Calculated properties

With r²SCAN, we obtain for the (21-31) surface plane of Ir3NiCoLa in P-6m2, No. 187 an E_surf of 2.15 J/m^2.